First-principles data

With HSE06@PBE, we obtain for the (11-20) surface of Cd2SeTe [P3m1] (4.4 Å film) a computed band gap of 2.93 eV. Calculations on the (11-20) surface of HgZnS2 [P3m1] (5.9 Å film) with HSE06@PBE yield a computed band gap of 2.80 eV.